## Sr$_4$As$_2$HBr in R$\bar{3}$m, No. 166
HSE06 results
remark: doubtful: it includes the strain energy of another functional's geometry
energy of formation: -1.33 eV/atom

## SrLa3Zn2 in P4/mmm
r2SCAN results
density: 5.316 g/cm³
mean distance to the nearest neighbour: 3.313 Å
lattice constant a: 3.852 Å
lattice constant c: 13.37 Å
mean distance from the La site to its first shell of neighbours: 3.362 Å

## Co$_2$HfSi$_2$ in Fmmm, No. 69
HISS results
calculated band gap: 0.00 eV

## Pt$_2$PdGa in Fmmm, No. 69
PBEsol results
bulk modulus: 223 GPa

## ZrCuSn in P$\bar{6}$m2, No. 187
LDA results
remark: doubtful: it includes the strain energy of another functional's geometry
energy relative to the P63mc structure: 37.06 meV/atom

## Co$_2$CrSe$_4$ in P$\bar{4}$2m, No. 111, with the lattice vectors of Co$_2$CrS$_4$
rVV10 results
lowest optical phonon at the zone centre (negative if imaginary): 67.19 cm⁻¹

## Mo3B4 in Immm
PET-OMat-S (machine-learned potential) results
shear modulus (Hill average): 154.6 GPa
Young's modulus (Hill average): 394.6 GPa
Poisson's ratio (Hill average): 0.276
longitudinal speed of sound in a polycrystal: 7.854 km/s
transverse speed of sound in a polycrystal: 4.367 km/s
elastic Debye temperature: 679.2 K

## Y$_2$SSe$_2$ in Immm, No. 71
mTASK results
hole mass (harmonic mean over directions): 0.540 m_e